Calculated properties

Ga dangling bond with three N back-bonds plus an added Cl atom near the interface between SiO2 and the polar faces of GaN, 0.6 Å deep in GaN, interface 1, Ga-face (0001) GaN/SiO2; DFT (r2SCAN) (remark: one site in one model; one charge is only metastable; a lower structure may be missing; the passivant doesn't stay bonded at the defect; the defect moves or rebonds away from this site; its depth differs with its charge; the same calculation in HSE06 missed its lab check); E_t − E_v (-1/-2), GaN: 3.48 eV